Calculated properties

[a tunnelling model on HSE06 + SOC] Sn impurity occupying Si site 1 in layer 2 of an amorphous Ti0.50(Si,Ge)0.50 contact to Si0.5Ge0.5 (3 Ge and 1 Si neighbors, wide sample 1): log₁₀ of the contact resistance-area product in Ω·cm² = -8.59
[r2SCAN (our DFT code, on a learned potential's structure)] Cu Σ5(310) GB + V_Cu (tight site, ×2 cell): specific grain boundary resistance = 0.1642 fΩ m²
[BEEF-vdW (VASP)] oxygen on Ru(0001), after 30 L of O2 at 400 K: differential O adsorption energy at the final coverage = -1.76 eV, ⟨E_ads(O)⟩ = -2.21 eV
[PET-MAD (a learned potential)] Σ17(410) grain boundary in Ir with Cl in hole 1 and Cl for its tight atom: energy of segregation per defect = -1.25 eV, excess volume per unit grain boundary area = 1.50 angstrom
[HSE06 + SOC] C-doped a-Ti0.50Si0.50/Si contact (wide-cell sample 5, dopant on Si site 1 in plane 4, with 4 Si neighbors): segregation energy E_seg from the bulk = -0.328 eV, change in electron Schottky barrier height = 0.0159 eV
[PET-MAD (a learned potential, unrelaxed)] As-doped a-Pt0.50Si0.50/Si contact (sample 3, dopant on Si site 1 in plane 3, with 4 Si neighbors): segregation energy E_seg from the bulk = -0.269 eV
[HSE06] Pb hopping in a-SiO2 (path Ge–O–Sn, Ge and Sn co-substituted for Si⁴⁺, model A, across 18, θ(Si–O–Si) = 132°): E_form vs. the atom in crystalline Si = 0.0854 eV, E_final − E_initial for the jump = -1.11 eV
[r2SCAN (VASP, relaxed)] B_Si in the film at the a-Ti0.50Si0.50/Si interface (sample 1, site 8, neighbors: 7 Ti, 1 Si): segregation energy E_seg from the bulk = -0.573 eV, change in electron Schottky barrier height = 0.0557 eV, V_doped − V_undoped = -6.39 Å^3
[r2SCAN (CP2K, relaxed)] H migration along P–Si⁴⁺–CH2 (P and CH2 each substituting for O) in amorphous SiO2 (model E, around site 31, Si–O–Si angles 120° and 120°): E_form vs. the atom in crystalline Si = -2.69 eV, activation energy for migration = 2.70 eV
[a tunnelling model on r2SCAN (VASP, relaxed, force limit: 0.01)] S for Ge in the film (site 7, with 4 Ti and 1 Ge as neighbours) at a contact of amorphous Ti0.50Ge0.50 on Ge, sample 2: log₁₀ of the contact resistance-area product in Ω·cm² = -9.31
[r2SCAN (our DFT code, relaxing)] Cu Σ11(113) grain boundary with C at interstitial site 1 and S substituted at the loose site: energy of segregation per defect = -0.302 eV, grain boundary energy per unit area = -0.554 J/m², excess volume per unit grain boundary area = 2.12 angstrom, specific grain boundary resistance = 0.908 fΩ m²
[PET-MAD (a learned potential)] Ge hopping along Ge(for Si³⁺)-O-Hf(for Si⁴⁺) at a Si(110)/SiO2 interface, model A (across 1: Si-O-Si 125°) at -0.1% strain: E_form vs. the atom in crystalline Si = 3.24 eV, E_final − E_initial for the jump = -1.16 eV
[kinetic Monte Carlo on r2SCAN (our DFT code)] O/W(110) after exposure to 300 L of O2 at 600 K: O_ads coverage = 0.97 ML
[PET-MAD (a learned potential)] 2-fold supercell of the ruthenium (10-13) grain boundary co-doped with carbon (interstitial site 1) and sulfur (loose substitutional site): energy of segregation per defect = -0.618 eV, excess volume per unit grain boundary area = 0.543 angstrom
[kinetic Monte Carlo on PET-MAD (a learned potential)] O/Al(111) after exposure to 300 L of O2 at 600 K: O_ads coverage = 0.97 ML
[PET-MAD (a learned potential)] As hopping along NH(for O)-Si⁴⁺-O at a Si(111)/SiO2 interface, model D (around 31: Si-O-Si 153° and 164°): E_form vs. the atom in crystalline Si = 4.47 eV, E_final − E_initial for the jump = 0.410 eV